Simulation summary

compound; system; method; remark; initial-state Zn 1s core-level shift (CLS) from the mean Zn binding energy in the defect-free film [eV]; initial-state Zn 1s core-level shift (CLS) from the same atom's binding energy in the pristine structure [eV]
a-Ga-Zn-O (cation ratio Ga:Zn = 1:2); "Zn atom (bonded to 4 O; 3.27 Å from the defect) at interstitial H (charge -1; as H on metal; nearest metals Ga at 1.6 Å, Ga at 2.4 Å, Zn at 3.0 Å, Zn at 3.2 Å and Zn at 3.3 Å)"; r2SCAN; "not checked against measurements; a learned potential made the glass; usually not the lowest form at this charge; includes a lasting rearrangement of the glass; without the cell's charged background, about 0.2 eV higher per unit of positive charge; with the core hole its sign may differ"; 0.27; -0.17